Simulation summary

Crystal & Space group & Case & Functional & Remark & Calculated band-gap energy [eV] & experiment \\
\hline
luzonite-type In$_{0.25}$Ga$_{0.75}$As & - & (001) biaxial strain, ε$_{∥}$ = +2.4%, ε$_{⊥}$ = 0 & DFT-r2SCAN & - & 0.2 & In0.25Ga0.75As (alloy, F-43m): band gap = 1.18 eV (film, strained on GaAs, optical measurement) \\
ordered Ta$_{0.5}$Nb$_{0.5}$TiO$_{4}$ & Pmmm, no. 47 & - & DFT-HSE06 & - & 0.0 & - \\
Cs2MnS2 & Ibam & +1.5% uniaxial strain along [001] & DFT-PBEsol & - & 1.0 & - \\
ordered GeTe$_{0.75}$Se$_{0.25}$ & R3m, no. 160 & - & DFT-PBE & doubtful: the gap is so narrow that the bands may be crossed or inverted & 0.1 & - \\
AlB7N8 & P-6m2 & at 1.5 GPa & DFT (LDA) & - & 2.1 & - \\
intermetallic IrSn$_{2}$ & Fm$\bar{3}$m, no. 225 & under 1 GPa & DFT-PBE & - & 0.0 & IrSn2 (Fm-3m) at ambient pressure: band gap = 0 eV (a metal, no gap) \\
yttrium indium aluminum nitride (YIn$_{2}$AlN$_{4}$) & I4/mmm, no. 139 & under 4 GPa & DFT-r2SCAN & - & 0.8 & - \\
PbMgSSe & Pmm2, no. 25 & - & MS2 & - & 0.4 & - \\